1. dissociation step *SiBr(CH<sub>3</sub>)<sub>2</sub> → *SiBrCH<sub>3</sub> + *CH<sub>3</sub> on the (110) facet of W: harmonic transition-state theory on optB88-vdW//rev-vdW-DF2 (remark: the same calculation in rev-vdW-DF2 missed its lab check on barriers) log10 of the forward rate constant in s⁻¹ (200 °C) 6.9, log10 of the forward rate constant in s⁻¹ (300 °C) 7.8, log10 of the forward rate constant in s⁻¹ (400 °C) 8.4, log10 of the backward rate constant in s⁻¹ (300 °C, per site at unit coverages) 10.6
2. elementary step SiCl<sub>4</sub>(ads) → SiCl<sub>3</sub>(ads) + Cl(ads) on Ni-terminated δ-Ni<sub>2</sub>Si(100) (cell axes b < a < c) at Ni precoverage of 22.9 nm⁻², cell cross-section 1.05 nm^2: harmonic transition-state theory on rev-vdW-DF2 (remark: this method missed its lab check on clean surfaces' barriers; the saddle is mainly another motion than the bond's breaking; may be too fast, as any rise to the separated fragments isn't counted; further bonds break past the saddle) log10 of the forward rate constant in s⁻¹ (200 °C) 11.6, log10 of the forward rate constant in s⁻¹ (300 °C) 11.7, log10 of the forward rate constant in s⁻¹ (400 °C) 11.8, log10 of the reaction probability per collision from the gas (300 °C) 0.0
3. elementary step CH<sub>3</sub>OH* → CH<sub>3</sub>* + OH* on Mo(110) at an O precoverage of 8.0 nm⁻², cell cross-section 1.12 nm^2: harmonic transition-state theory on rev-vdW-DF2 (remark: this method missed its lab check on clean surfaces' barriers) log10 of the forward rate constant in s⁻¹ (200 °C) 2.7, log10 of the forward rate constant in s⁻¹ (300 °C) 4.7, log10 of the forward rate constant in s⁻¹ (400 °C) 6.1, log10 of the backward rate constant in s⁻¹ (300 °C, per site at unit coverages) -6.8
4. reaction cyclo[C(CH<sub>3</sub>)(SiCl<sub>2</sub>)CHCHCHCH]* → (MeCp)* + SiCl<sub>2</sub>* on Sc/Si-terminated ScSi(010) (axes c < a < b): harmonic transition-state theory on rev-vdW-DF2 (remark: this method missed its lab check on barriers; the path may rise further; the barrier may be far too high, as the path may not begin at the reactant's lowest pose; only an estimate, as no saddle converged; further bonds break past the saddle) log10 of the forward rate constant in s⁻¹ (200 °C) 9.8, log10 of the forward rate constant in s⁻¹ (300 °C) 10.4, log10 of the forward rate constant in s⁻¹ (400 °C) 10.7, log10 of the backward rate constant in s⁻¹ (300 °C, per site at unit coverages) -4.0
5. the reaction SiH2Cl2* → SiHCl2* + H* on Ru/Si-terminated CsCl-type RuSi(110) precovered with 16.5 Ru per nm², 0.97 nm² cell: harmonic transition-state theory on rev-vdW-DF2 (remark: this method missed its lab check on clean surfaces' barriers; the program warned about an electronic state; an adsorbed state may be short-lived; it may split as it lands; the surface itself rearranges; no saddle was found on the path; further bonds break past the saddle) log10 of the forward rate constant in s⁻¹ (200 °C) 12.3, log10 of the forward rate constant in s⁻¹ (300 °C) 12.6, log10 of the forward rate constant in s⁻¹ (400 °C) 12.8
6. CH<sub>2</sub>OH* dissociating to HCHO* + H* on Al/Cu-terminated η2-CuAl(001) (b < c < a): harmonic transition-state theory on rev-vdW-DF2 (remark: this method missed its lab check on barriers) log10 of the forward rate constant in s⁻¹ (200 °C) 8.2, log10 of the forward rate constant in s⁻¹ (300 °C) 9.1, log10 of the forward rate constant in s⁻¹ (400 °C) 9.7, log10 of the backward rate constant in s⁻¹ (300 °C, per site at unit coverages) 4.1
7. the reaction AlH(CH3)2* → Al(CH3)2* + H* on Al-terminated θ-CuAl2(001) precovered with 9.6 Cl per nm², 1.46 nm² cell: harmonic transition-state theory on r2SCAN+rVV10//rev-vdW-DF2 (remark: the same calculation in rev-vdW-DF2 missed its lab check on clean surfaces' barriers; the surface itself rearranges; the layer rearranges into a higher form than its reference, and a lower one may exist; the layer has a lower arrangement that the search missed; may include a further rebuilding of the surface) log10 of the forward rate constant in s⁻¹ (200 °C) 9.7, log10 of the forward rate constant in s⁻¹ (300 °C) 10.1, log10 of the forward rate constant in s⁻¹ (400 °C) 10.5
8. the reaction CH2CHCH* → CH2CCH* + H* on Rh(100): harmonic transition-state theory on r2SCAN+rVV10//rev-vdW-DF2 (remark: the same calculation in rev-vdW-DF2 missed its lab check on barriers) log10 of the forward rate constant in s⁻¹ (200 °C) 11.3, log10 of the forward rate constant in s⁻¹ (300 °C) 11.6, log10 of the forward rate constant in s⁻¹ (400 °C) 11.8, log10 of the backward rate constant in s⁻¹ (300 °C, per site at unit coverages) 7.2
9. the reaction RhCl* → Rh* + Cl* on Si-terminated MnP-type RhSi(011) (axes b < a < c) precovered with 7.6 Cl per nm², 1.58 nm² cell: harmonic transition-state theory on RPBE//rev-vdW-DF2 (remark: the surface itself rearranges; the layer rearranges into a higher form than its reference, and a lower one may exist; the barrier may be too high, as the path starts above the reactants' lowest state; no saddle, and the path may rise further; may be too fast, as any rise to the separated fragments isn't counted) log10 of the forward rate constant in s⁻¹ (200 °C) -16.6, log10 of the forward rate constant in s⁻¹ (300 °C) -11.5, log10 of the forward rate constant in s⁻¹ (400 °C) -8.0
10. the reaction CoH(PF3)4* + H* → Co(PF3)4* + H2* on Co/Si-terminated CoSi2(110): harmonic transition-state theory on rev-vdW-DF2 (remark: this method missed its lab check on barriers) log10 of the forward rate constant in s⁻¹ (200 °C, per site at unit coverages) 7.1, log10 of the forward rate constant in s⁻¹ (300 °C, per site at unit coverages) 8.3, log10 of the forward rate constant in s⁻¹ (400 °C, per site at unit coverages) 9.2, log10 of the backward rate constant in s⁻¹ (300 °C, per site at unit coverages) 12.2
11. formation of CO<sub>2</sub>* and adsorbed atomic carbon from CC(O)O* on ruthenium (10-15) precovered with O at an areal density of 14.8 at./nm², cell cross-section 1.35 nm^2: harmonic transition-state theory on RPBE//rev-vdW-DF2 (remark: the layer rearranges into a higher form than its reference, and a lower one may exist; the search may have missed a lower arrangement of the layer) log10 of the forward rate constant in s⁻¹ (200 °C) 8.8, log10 of the forward rate constant in s⁻¹ (300 °C) 9.7, log10 of the forward rate constant in s⁻¹ (400 °C) 10.3
12. reaction ZrCl* + H* → Zr* + HCl* on Al-terminated D023-ZrAl3(110): harmonic transition-state theory on r2SCAN+rVV10//rev-vdW-DF2 (remark: the same calculation in rev-vdW-DF2 missed its lab check on barriers; a lower minimum lies just before the saddle; no saddle was found on the path) log10 of the forward rate constant in s⁻¹ (200 °C, per site at unit coverages) -15.4, log10 of the forward rate constant in s⁻¹ (300 °C, per site at unit coverages) -10.1, log10 of the forward rate constant in s⁻¹ (400 °C, per site at unit coverages) -6.4